DFT results

At the r2SCAN level, Pu2C3-type Y2C3 (under biaxial strain of +2.25% in the (001) plane, other dimensions fixed) shows a density of states within about 0.4 eV of the Fermi level of 0.335 states/eV per atom, an energy relative to the unstrained cell of 12.80 meV/atom and a mean in-plane stress, positive in tension of 6.250 GPa.
According to PBE, SnSi11 [Cm] (uniaxially strained by -2.25% along [001]) has a hole mass (harmonic mean over directions) of 0.213 m_e, an energy relative to the unstrained cell of 5.071 meV/atom and a uniaxial stress, positive in tension of -3.401 GPa.
At the LDA level, CuAlCl4 [P2/m] (+2.4% strain along [100], no Poisson relaxation) (remark: doubtful: it includes the strain energy of another functional's geometry) shows an energy relative to the unstrained cell of 2.586 meV/atom.
According to PBEsol, MoP [P-6m2] ((0001)-plane biaxial strain: -2%) has a lattice constant a of 3.145 Å, a lattice constant c of 3.218 Å, a density of 7.644 g/cm³, a mean distance to the nearest neighbour of 2.426 Å, a shortest distance from Mo to its first shell of neighbours of 2.426 Å and a longest distance from Mo to its first shell of neighbours of 2.426 Å. Experimentally, unstrained MoP (WC type, hexagonal, P-6m2) has a = 3.23, c = 3.207 Å. Experimentally, unstrained MoP (hexagonal, P-6m2) has a density of 7.34 g/cm³ (298 K).
At the PET-MAD-S 1.6+D3(BJ) (machine-learned potential) level, CsBrF [I4/mmm] shows an energy of formation of -2.11 eV/atom.
According to PET-OMat-S (machine-learned potential), MnSeTe [P21/c] (uniaxially strained by -1.2% along [001]) has an energy relative to the unstrained cell of 1.501 meV/atom and a uniaxial stress, positive in tension of -2.111 GPa.
According to PET-OMat-S (machine-learned potential), TaNb4N5 [P-6m2] has an elastic constant C44 of 198.1 GPa.
According to r2SCAN+rVV10, SnSi3O8 [Immm] has a mean electron mass of 0.35 m_e.
At the optB88-vdW level, orthorhombic MgGeN2 [Pna21] ((100)-plane biaxial strain: +2%) shows an energy relative to the unstrained cell of 8.352 meV/atom and a mean in-plane stress, positive in tension of 5.502 GPa.
According to r2SCAN, SnZrO3 [Pm-3m] (under 5 GPa pressure) has a shear modulus (Hill average) of 84.36 GPa, a Young's modulus (Hill average) of 220.7 GPa, an elastic constant C11 of 364.5 GPa, an elastic constant C12 of 104.8 GPa and an elastic constant C44 of 62.77 GPa.
According to MS2, GaAlCO [P3m1] (under 20 GPa pressure) has a computed band gap of 0.00 eV.
At the PBE+D3(BJ) level, BiSbSe4 [P-6m2] shows an energy of formation of -0.03 eV/atom.
At the optB86b-vdW level, BiInO3 [C2/m] (remark: doubtful: it includes the strain energy of another functional's geometry) shows an energy of formation of -1.51 eV/atom.
At the MACE-MPA-0 (machine-learned potential) level, ScIn2BN4 [C2/m] shows a lowest optical phonon at the zone centre (negative if imaginary) of -693.3 cm⁻¹.
According to r2SCAN, Ga2Te3 [Cc] has a computed band gap of 0.90 eV. As measured, Ga2Te3 (defect zincblende, F-43m) has a band gap of 1.35 eV.
At the revPBE level, a 2D sheet of HfZrNbSe6 (both in-plane lattice constants changed by -0.75%) (remark: doubtful) shows a density of states within about 0.2 eV of the Fermi level of 0.476 states/eV per atom.
At the PET-OMat-S (machine-learned potential) level, Ga2AlAs3 [Imm2] (under biaxial strain of +1.6% in the (001) plane, other dimensions fixed) shows an energy relative to the unstrained cell of 5.211 meV/atom and a mean in-plane stress, positive in tension of 2.132 GPa.
At the PBEsol level, a 2D sheet of FeCoO4 (both in-plane lattice constants changed by +3%) shows a net moment of 0.50 μB/atom.
At the PBE+U level, Sb2Ni4O9 [P21] shows a computed gap between filled and empty bands at the mesh's k-points, which can be wider than the band gap (0 if under 0.1 eV) of 0.00 eV.
At the PBE level, hcp Re ((11-20)-plane biaxial strain: +1%) shows a lowest optical phonon at the zone centre (negative if imaginary) of 46.34 cm⁻¹.
According to LDA, ScGa5N6 [P3m1] has a volume of 11.5 Å³/atom.
At the optB86b-vdW level, BaHg [Pm-3m] shows a density of states within about 0.2 eV of the Fermi level of 0.698 states/eV per atom and a mean Fermi velocity of 6.725 10⁵ m/s.
At the PBE level, HfGe3Si2N8 [Pm] shows a density of 5.270 g/cm³, a mean distance to the nearest neighbour of 1.814 Å, a lattice constant a of 8.105 Å, a lattice constant b of 3.098 Å, a lattice constant c of 8.108 Å and a β of the conventional cell of 119.1 °.
According to rSCAN, Cr4GaAlC2 [P-6m2] ((0001)-plane biaxial strain: -0.5%) has a density of states within about 0.2 eV of the Fermi level of 0.746 states/eV per atom.